Simulation summary

According to vdW-DF3-opt2, Al<sub>3</sub>CuY<sub>2</sub> (space group Cm) has a cell volume per atom of 20.0 Å³/atom.
According to r²SCAN, NiPdSi<sub>2</sub> (space group Cm) has an average distance from the Pd site to its 13 nearest neighbors of 2.731 Å.
According to BEEF-vdW, Hf<sub>2</sub>SiC (space group P6<sub>3</sub>/mmc) has a DOS near E<sub>F</sub> (about ±0.2 eV) of 0.335 states/eV per atom.
At the CHGNet 0.3.0 (machine-learned potential) level, MoYO<sub>3</sub> (space group Pnma) (remark: not the ground state) shows a cell volume per atom of 13.0 Å³/atom.
At the AM05 level, InAl3Sb2P2 (space group P3m1) shows a cell volume per atom of 25.9 Å³/atom.
According to HSE, Zn<sub>2</sub>HgCdMg<sub>2</sub>Te<sub>6</sub> (space group P2) ((001) biaxial strain, ε = +1.2%) has a distance from magnesium to the furthest atom in its first coordination sphere of 2.868 Å and a strain along the (001) plane normal of -1.091 %.
At the LAK level, TaScBa<sub>2</sub>O<sub>6</sub> (space group P4/mmm) shows a conduction-band effective mass of 0.66 m_0.
At the PET-OMAD-S (machine-learned potential) level, TiWGeSi<sub>3</sub> (space group P4/mmm) shows an arithmetic mean of the Voigt and Reuss shear moduli of 109.9 GPa, a Young's modulus (Voigt–Reuss–Hill average) of 269.0 GPa, an elastic tensor component C<sub>11</sub> of 247.8 GPa, an elastic tensor component C<sub>12</sub> of 145.4 GPa, an elastic tensor component C<sub>13</sub> of 91.22 GPa and an elastic tensor component C<sub>33</sub> of 311.8 GPa.
According to LDA (VWN), CuPtY<sub>2</sub> (space group Amm2) (in the unit cell of La<sub>2</sub>PtCu) has a DOS near E<sub>F</sub> (about ±0.2 eV) of 0.719 states/eV per atom and an average Fermi velocity of 3.677 10⁵ m/s.
At the DD-r2SCANH level, Br<sub>3</sub>F (space group Cmc2<sub>1</sub>) (at 4 gigapascals) shows a calculated smallest valence-to-conduction band gap at the same k-point of 3.317 eV.
According to SevenNet-l3i5 (machine-learned potential), Zr<sub>2</sub>Ta<sub>3</sub>Sc (space group P-62m) has an arithmetic mean of the Voigt and Reuss shear moduli of 23.62 GPa, a Young's modulus (Voigt–Reuss–Hill average) of 67.00 GPa, an elastic tensor component C<sub>11</sub> of 163.8 GPa, an elastic tensor component C<sub>12</sub> of 119.3 GPa, an elastic tensor component C<sub>13</sub> of 124.0 GPa and an elastic tensor component C<sub>33</sub> of 170.9 GPa.
According to PET-OMAD-S (machine-learned potential), NiInSb (space group F-43m) has a bulk modulus K of 89 GPa.
At the HSE level, GdSF (space group P4/nmm) shows a magnetization M of 2.33 μ_B/atom.
At the r²SCAN level, SrMgZnGa2 (space group I-4m2) (+1.5% biaxial strain in the (110) plane, other dimensions held) shows a lowest q = 0 optical phonon frequency ν<sub>opt</sub> (minus sign if imaginary) of 91.78 cm⁻¹.
At the r²SCAN level, Zn<sub>4</sub>Cd<sub>2</sub>S<sub>2</sub>TeSe<sub>3</sub> (space group C2) shows a static dielectric constant κ of 9.8.
At the PBEsol+DMFT level, NbRh2Al (space group Fm-3m) shows a largest persistent d-electron local moment in the paramagnet of 0.174 μ_B, an instantaneous d-shell moment (maximum over sites) of 1.693 μ_B and a mass enhancement m*/m of 1.176.